{"formula": "Rh4Pd intermetallic", "case": "(001)-oriented film, slab thickness ca. 14 Å, Miller indices {110} referred to the underlying cubic lattice", "xc": "HISS", "workfunction [eV]": 4.73}
{"formula": "Ti3AgTe6", "sg": "R-3", "case": "(11-20) surface, 13.1 Å film", "xc": "PBEsol", "workfunction [eV]": 5.03}
{"formula": "Ca4Se3", "sg": "R-3m", "case": "(11-20) surface, 10.3 Å film", "xc": "SG4", "workfunction [eV]": 2.47}
{"formula": "Sc2RhZn intermetallic", "sg": "No. 225", "case": "(110)-oriented surface, 11.5 Å thin film", "xc": "r2SCAN+rVV10", "workfunction [eV]": 3.78}
{"formula": "BaCuSi", "sg": "P4/nmm", "case": "(100) surface, 6.2 Å film", "xc": "rVV10", "workfunction [eV]": 2.59}
{"formula": "Au5Cu4Ga2 intermetallic", "sg": "No. 12", "case": "(100)-oriented surface, 8.6 Å thin film", "xc": "LDA", "workfunction [eV]": 4.67}
{"formula": "ScGeO", "sg": "No. 129", "case": "(100)-oriented surface, 5.5 Å thin film", "xc": "vdW-DF-C09", "workfunction [eV]": 3.07}
{"formula": "VNiGa intermetallic", "sg": "No. 194", "case": "(11-20)-oriented surface, 8.2 Å thin film", "xc": "HSEsol+SOC", "workfunction [eV]": 5.12}
{"formula": "Sc5Al3", "sg": "I4/mmm", "case": "(100) surface, 8.7 Å film", "xc": "HSE06", "workfunction [eV]": 3.41}
{"formula": "Ca6IrAg5 intermetallic", "sg": "No. 65", "case": "(010)-oriented surface, 7.6 Å thin film", "xc": "r2SCAN+D3(BJ)-ATM", "workfunction [eV]": 3.12}
{"formula": "MoPd2Au2 intermetallic", "sg": "No. 164", "case": "(10-10)-oriented surface, 9.7 Å thin film", "xc": "HSE06", "workfunction [eV]": 4.62}
{"formula": "Co2Pd2Ni5", "case": "(100) film, about 10 Å thick (on the ordered crystal's own axes), with Mn for the outermost Co", "xc": "PBEsol", "workfunction [eV]": 4.13}
{"formula": "rutile MoO2", "sg": "No. 136", "case": "(110)-oriented surface, 6.5 Å thin film", "xc": "r2SCAN", "workfunction [eV]": 4.59, "observed": "MoO2 (P21/c): work function = 5.9 eV (photoemission spectroscopy)"}
{"formula": "Y4PtIn3 intermetallic", "case": "(110)-oriented film, roughly 10 angstroms thick, using the ordered phase's crystallographic axes", "xc": "HISS", "remark": "doubtful: this k-mesh is coarse for a metal", "workfunction [eV]": 3.53}
{"formula": "ZrTiB4", "sg": "P6/mmm", "case": "(11-20) surface, 4.6 Å film", "xc": "PBEsol", "workfunction [eV]": 4.27}
{"formula": "La2CuSi (lanthanum copper silicide)", "sg": "No. 160", "case": "(11-20)-oriented surface, 8.4 Å thin film", "xc": "LDA", "workfunction [eV]": 3.26}
{"formula": "AuPb3", "sg": "I-42m", "case": "(110) surface, 8.5 Å film", "xc": "r2SCAN", "workfunction [eV]": 3.70}
{"formula": "Ir2Si", "sg": "Pnma", "case": "(100) surface, 7.9 Å film", "xc": "HSEsol", "workfunction [eV]": 5.05}
{"formula": "ordered Hf0.5Zr0.5STe", "sg": "No. 10", "case": "freestanding sheet, 2L", "xc": "HISS+SOC", "workfunction [eV]": 5.15}
{"formula": "PuOBr", "sg": "No. 129", "case": "(100)-oriented surface, 6.1 Å thin film", "xc": "r2SCAN", "remark": "doubtful", "workfunction [eV]": 3.07}
{"formula": "NiFe intermetallic", "case": "(110)-oriented film, film thickness ~9 Å, {100}-oriented with respect to the parent cubic axes, Cu in place of the outermost Fe", "xc": "vdW-DF-cx", "workfunction [eV]": 4.67}
{"formula": "Sc4RhGa3", "sg": "P4/mmm", "case": "(110) surface, 11.6 Å film", "xc": "r2SCAN", "workfunction [eV]": 3.99}
{"formula": "BaAg2Ge2 (barium silver germanide)", "sg": "No. 139", "case": "(100)-oriented surface, 6.8 Å thin film", "xc": "PBEsol", "workfunction [eV]": 3.73}
{"formula": "Fe2Al intermetallic", "sg": "No. 139", "case": "(100)-oriented surface, 5.7 Å thin film", "xc": "r2SCAN", "workfunction [eV]": 3.75}